Calculated properties

[PBE0-D3(BJ)//ωB97X-D3(BJ)] gaseous Ir(C5Me5), name: (pentamethylcyclopentadienyl)iridium (remark: not checked against measurements): anion vertical detachment energy = 0.95 eV
[B2GP-PLYP-D3(BJ)//ωB97X-D3(BJ)] gaseous RuF2(OH), name: difluoro(hydroxo)ruthenium (remark: not checked against measurements; a ground state's spin is unsure; not a one-electron transition, so may not be a spectrum's first strong band): anion vertical detachment energy = 3.18 eV
[ωB97M-V//ωB97X-D3(BJ)] gaseous TaHF2, name: difluorohydridotantalum (remark: not checked against measurements): anion vertical detachment energy = 0.90 eV
[ωB97M-V//ωB97X-D3(BJ)] gaseous MnI(CO)5, name: pentacarbonyliodomanganese (remark: not checked against measurements; probably a little low, as the bonds to iodine come out too short): anion vertical detachment energy = 2.13 eV
[ωB97M-V//ωB97X-D3(BJ)] gaseous CNMe, name: methyl isocyanide (remark: not checked against measurements; the ion is at best metastable): anion vertical detachment energy (the anion is in loosely held pieces) = 4.37 eV
[B2GP-PLYP-D3(BJ)//ωB97X-D3(BJ)] gaseous HfH, name: hafnium monohydride (remark: not checked against measurements; spin-contaminated): anion vertical detachment energy = 0.36 eV
[B2GP-PLYP-D3(BJ)//ωB97X-D3(BJ)] gaseous CoH(chd), name: (1,3-cyclohexadiene)hydridocobalt (remark: not checked against measurements; a ground state's spin is unsure): anion vertical detachment energy = 1.27 eV
[r2SCAN-D4//ωB97X-D3(BJ)] gaseous Zn(OH)(dmap), name: (1-dimethylamino-2-propoxo)(hydroxo)zinc (remark: not checked against measurements; the ion is at best metastable): anion vertical detachment energy = 1.15 eV
[PBE0-D3(BJ)//ωB97X-D3(BJ)] gaseous Co(acac), name: (acetylacetonato)cobalt (remark: not checked against measurements; an electronic state is unsure; not a one-electron transition, so may not be a spectrum's first strong band): anion vertical detachment energy = 0.72 eV
[r2SCAN-D4//ωB97X-D3(BJ)] gaseous AlH3(OH2), name: aquatrihydridoaluminium (remark: not checked against measurements; the ion is at best metastable): anion vertical detachment energy (the anion is in loosely held pieces) = 1.62 eV
[ωB97M-V//ωB97X-D3(BJ)] gaseous AsI2, name: arsenic diiodide (remark: not checked against measurements; a ground state's spin is unsure; probably a little low, as the bonds to iodine come out too short): anion vertical detachment energy = 2.14 eV
[r2SCAN-D4//ωB97X-D3(BJ)] gaseous RuF(NH2), name: amidofluororuthenium (remark: not checked against measurements; an electronic state is unsure): anion vertical detachment energy = 1.59 eV
[ωB97M-V//ωB97X-D3(BJ)] gaseous SeOBr, name: bromooxoselenium (remark: not checked against measurements; a ground state's spin is unsure; spin-contaminated): anion vertical detachment energy = 3.97 eV
[B2GP-PLYP-D3(BJ)//ωB97X-D3(BJ)] gaseous RuCl4, name: ruthenium tetrachloride (remark: not checked against measurements): anion vertical detachment energy = 4.65 eV
[ωB97M-V//ωB97X-D3(BJ)] gaseous WF3, name: tungsten trifluoride (remark: not checked against measurements): anion vertical detachment energy = 1.33 eV
[PBE0-D3(BJ)//ωB97X-D3(BJ)] gaseous BCl3(NHMe2), name: trichloro(dimethylamine)boron (remark: not checked against measurements; the ion is at best metastable): anion vertical detachment energy (the anion is in loosely held pieces) = 2.03 eV